Computed values

Calculations on Be(B) in hexagonal boron nitride (at the measured lattice, charge 0, spin 1/2, about C2v symmetry, nucleus: B with 3 N at 1.44 to 1.45 Å, 1.44 Å from the atom with the most spin, mean of 2 alike) with HSE06 hybrid DFT (remark: in a test radical the isotropic part was over 25% off the all-electron value) yield an A(¹¹B) principal value (smallest in magnitude) of -10.9 MHz, an intermediate-magnitude principal value of A(¹¹B) of -17.2 MHz, a boron-11 HFC principal value (largest in magnitude) of -19.7 MHz and a core-polarization correction to the ¹¹B Fermi-contact hyperfine coupling of 2.62 MHz.